DFT results

With PBEsol on r2SCAN+rVV10 geometries, we obtain for a Pca2_1 HfO2 (100) slab in vacuum (6 cation layers) (polar c axis, 1 × (3 O → 2 N) per 25 Å² cell on each surface) (remark: not checked against measurements) an E_surf (mean of both faces, relative to the crystal and free NH3 and H2O at 0 K) of 5.13 J m-2, a total energy referenced to the monoclinic (P21/c) bulk crystal and isolated NH3 and H2O at T = 0 K of 1407.2 meV per cation, an E(parent bulk) − E(monoclinic P21/c bulk) of 60.0 meV per cation, a reaction energy per 3 O replaced by 2 N in the bare film, consuming NH3 and releasing H2O (negative if favorable) of 5.508 eV and an unsigned vacuum potential jump ΔV_vac between opposite faces of 0.01 eV.
With one-shot HSE06 on r2SCAN+rVV10 orbitals and geometries, we obtain for an unsupported (101) nanosheet comprising 7 cationic layers of m-ZrO2 (P21/c) (no adsorbates) (remark: not checked against measurements) an E_surf (mean of both faces) of 1.57 J m-2 and an energy measured from that of the bulk P21/c monoclinic structure of 582.1 meV per cation.